Simulation summary

DFT (r2SCAN) run on ordered CdSe0.6Te0.4 [Imm2], biaxial ε∥ = +1.6%, (010) plane finished: energy relative to the unstrained structure = 3.629 meV atom⁻¹, direction-averaged in-plane stress σip (positive for tension) = 1.157 GPa
SevenNet-l3i5 (machine-learned potential) run on Mg2LaZn2 [I4/mmm], (110) plane strained biaxially by -3%, remaining dimensions unchanged finished: energy relative to the unstrained structure = 15.29 meV atom⁻¹, direction-averaged in-plane stress σip (positive for tension) = -3.804 GPa
DFT (PBEsol) run on Ba2ZnWO6 [Fm-3m], +2.4% biaxial strain in the (110) plane finished: energy relative to the unstrained structure = 11.59 meV atom⁻¹, direction-averaged in-plane stress σip (positive for tension) = 5.652 GPa
PET-OMAD-S (machine-learned potential) run on Ge13C [I-4m2], biaxial ε∥ = +2%, (001) plane finished: energy relative to the unstrained structure = 5.895 meV atom⁻¹, direction-averaged in-plane stress σip (positive for tension) = 2.240 GPa
DFT (PBEsol) run on ScZrRuPt [F-43m], biaxial ε∥ = +1%, (001) plane (remark: doubtful) finished: energy relative to the unstrained structure = -0.382 meV atom⁻¹
MACE-MPA-0 (machine-learned potential) run on ordered MgSiP0.5Sb0.5As [C2], biaxial ε∥ = -1.5%, (001) plane finished: energy relative to the unstrained structure = 3.422 meV atom⁻¹, direction-averaged in-plane stress σip (positive for tension) = -1.483 GPa
PET-OMat-S+D3(BJ) (machine-learned potential) run on SrThBr6 [R-3], +1% biaxial strain in the (0001) plane finished: energy relative to the unstrained structure = 0.568 meV atom⁻¹, direction-averaged in-plane stress σip (positive for tension) = 0.234 GPa
DFT (PBEsol) run on ordered Sc0.5Ga0.25Al0.25N [I-4], biaxial ε∥ = +0.8%, (001) plane finished: energy relative to the unstrained structure = 0.525 meV atom⁻¹, direction-averaged in-plane stress σip (positive for tension) = 0.881 GPa
PET-OMat-S+D3(BJ) (machine-learned potential) run on ordered In0.5Ga0.5P0.5As0.5 [Pmm2], -3.6% strain along [001], no Poisson relaxation finished: energy relative to the unstrained structure = 9.582 meV atom⁻¹, σ (uniaxial, tension positive) = -3.547 GPa
hybrid DFT (HSE06) run on rhombohedral LaCuO3, biaxial ε∥ = -1%, (10-10) plane finished: energy relative to the unstrained structure = -32.06 meV atom⁻¹, direction-averaged in-plane stress σip (positive for tension) = -5.169 GPa
PET-OMat-S (machine-learned potential) run on InAl2NP2 [Imm2], -1.5% biaxial strain in the (001) plane finished: energy relative to the unstrained structure = 3.418 meV atom⁻¹, direction-averaged in-plane stress σip (positive for tension) = -1.963 GPa
DFT (r2SCAN) run on Cd4Hg2S4TeSe [P1], (001) plane strained biaxially by +4.5%, remaining dimensions unchanged finished: energy relative to the unstrained structure = 38.22 meV atom⁻¹, direction-averaged in-plane stress σip (positive for tension) = 4.452 GPa
rigid-ion Morse (force field) run on SrAl2O4 (strontium aluminate) [C2], biaxial ε∥ = +1.5%, (010) plane finished: energy relative to the unstrained structure = 2.038 meV atom⁻¹, direction-averaged in-plane stress σip (positive for tension) = 1.632 GPa
PET-OMat-S (machine-learned potential) run on ordered PbGeS0.5Te1.5 [R3m], biaxial ε∥ = +2.4%, (0001) plane finished: energy relative to the unstrained structure = 5.932 meV atom⁻¹, direction-averaged in-plane stress σip (positive for tension) = 1.283 GPa
PET-OMat-S (machine-learned potential) run on Hf2CSn MAX phase, +4.5% [1-100]/[0001] shear strain finished: energy relative to the unstrained structure = 10.49 meV atom⁻¹, shear stress τ = 4.220 GPa
DFT (r2SCAN) run on SrTiSi2O7 [Cmcm], +1.5% strain along [001], no Poisson relaxation finished: energy relative to the unstrained structure = 2.506 meV atom⁻¹, σ (uniaxial, tension positive) = 4.259 GPa
optB88-vdW run on TeSe2 [C2], -3% [010] uniaxial strain (remark: doubtful: it relaxed to a cell whose proportions differ from the given one's by over 8%) finished: energy relative to the unstrained structure = 2.506 meV atom⁻¹, σ (uniaxial, tension positive) = -0.963 GPa
DFT (PBEsol) run on Li2InGaSe4 [I-4], +3% uniaxial strain along [001] finished: energy relative to the unstrained structure = 1.700 meV atom⁻¹, σ (uniaxial, tension positive) = 0.785 GPa
AM05 run on stannite Cu2CdGeSe4 [I-42m], -3.6% biaxial strain in the (001) plane finished: energy relative to the unstrained structure = 12.34 meV atom⁻¹, direction-averaged in-plane stress σip (positive for tension) = -2.353 GPa
DFT (r2SCAN) run on cadmium silicon phosphide chalcopyrite, biaxial ε∥ = +1%, (100) plane finished: energy relative to the unstrained structure = 1.602 meV atom⁻¹, direction-averaged in-plane stress σip (positive for tension) = 1.199 GPa
PET-OMat-S (machine-learned potential) run on delafossite copper aluminum oxide [R-3m], biaxial ε∥ = +1%, (10-10) plane finished: energy relative to the unstrained structure = 2.789 meV atom⁻¹, direction-averaged in-plane stress σip (positive for tension) = 4.271 GPa
rev-vdW-DF2 run on galena (lead sulfide), +1.5% [110]/[001] shear strain finished: energy relative to the unstrained structure = 0.387 meV atom⁻¹, shear stress τ = 0.303 GPa
PET-OMAD-S (machine-learned potential) run on CsF2 [I4/mmm], +1.8% [110]/[001] shear strain finished: energy relative to the unstrained structure = 0.259 meV atom⁻¹, shear stress τ = 0.189 GPa
vdW-DF3-opt2 run on RbBrF2 [P63/mmc], +1.5% [0001]/[1-100] shear strain finished: energy relative to the unstrained structure = -0.039 meV atom⁻¹, shear stress τ = -0.033 GPa
DFT (PBEsol) run on ScAgSe2 [R3m], +3% strain along [0001], no Poisson relaxation finished: energy relative to the unstrained structure = 8.618 meV atom⁻¹, σ (uniaxial, tension positive) = 3.897 GPa
SCC-DFTB (tight binding) run on hexagonal diamond silicon [P63/mmc], biaxial ε∥ = -1%, (11-20) plane finished: energy relative to the unstrained structure = 2.729 meV atom⁻¹, direction-averaged in-plane stress σip (positive for tension) = -2.168 GPa
PET-OMAD-S+D3(BJ) (machine-learned potential) run on Cu2ZnSnS3Se [P1], +1% uniaxial strain along [010] finished: energy relative to the unstrained structure = 0.251 meV atom⁻¹, σ (uniaxial, tension positive) = 0.423 GPa
r2SCAN+SOC run on B5Bi2As2Sb [R3m], biaxial ε∥ = +2%, (0001) plane finished: energy relative to the unstrained structure = 10.66 meV atom⁻¹, direction-averaged in-plane stress σip (positive for tension) = 4.719 GPa
DFT (r2SCAN) run on Cd3Zn3SeTe5 [P3m1], +2% [0001] uniaxial strain finished: energy relative to the unstrained structure = 2.812 meV atom⁻¹, σ (uniaxial, tension positive) = 1.468 GPa
PET-OMat-S+D3(BJ) (machine-learned potential) run on GeBiTe2Se [C2], biaxial ε∥ = -1%, (001) plane finished: energy relative to the unstrained structure = 1.258 meV atom⁻¹, direction-averaged in-plane stress σip (positive for tension) = -0.656 GPa
SevenNet-l3i5+D3(BJ) (machine-learned potential) run on HfS2 (hafnium disulfide) [R-3m], -1% [0001] uniaxial strain finished: energy relative to the unstrained structure = 0.366 meV atom⁻¹, σ (uniaxial, tension positive) = -0.534 GPa
rSCAN run on CsAcF4 [P4/mmm], +2% [001] uniaxial strain finished: energy relative to the unstrained structure = 1.370 meV atom⁻¹, σ (uniaxial, tension positive) = 1.327 GPa